Simulation summary

The (0001) surface of Ta2Mo5 (R-3m) (19.3 Å film) was studied in r2SCAN+SOC, where its density of states within about 0.2 eV of the Fermi level equals 0.568 states/eV per atom.
the BaAuIn2Ge (100) surface (I4mm, #107) (d_slab = 7.0 Å) was studied in r2SCAN+SOC, where its density of states within about 0.2 eV of the Fermi level equals 0.449 states/eV per atom.
Within r2SCAN+rVV10+SOC, the TaW5Mo4 (110) surface (P4/mmm, #123) (d_slab = 6.7 Å) is found to have a density of states within about 0.2 eV of the Fermi level of 0.900 states/eV per atom.
Within DFT-PBEsol, the (110) surface of TaNb2Mn3 (P4/mmm) (4.3 Å film) is found to have a density of states within about 0.2 eV of the Fermi level of 1.322 states/eV per atom, a spin polarisation near the Fermi level of -35.25 % and a largest spin moment on one atom of 1.655 μB.
Within DFT-PBEsol, the (11-20) surface of Zr2NiP2 (P63/mmc) (5.6 Å film) is found to have a density of states within about 0.2 eV of the Fermi level of 0.590 states/eV per atom.
The (100) surface of MgScHf (P4/nmm) (11.1 Å film) was studied in DFT-PBEsol, where its density of states within about 0.2 eV of the Fermi level equals 1.086 states/eV per atom.
Within hybrid DFT (HSE06), a thin film exposing the (100) face of Nb4SiBi2 (approximately 10 Å thick, indexed in the ordered unit cell, with V on the outermost Nb sites) is found to have a density of states within about 0.2 eV of the Fermi level of 0.349 states/eV per atom, a spin polarisation near the Fermi level of -36.22 % and a largest spin moment on one atom of 1.722 μB.
Within DFT (r2SCAN), the CaRu2GeAs (100) surface (I4mm, #107) (d_slab = 4.2 Å) is found to have a density of states within about 0.2 eV of the Fermi level of 0.924 states/eV per atom.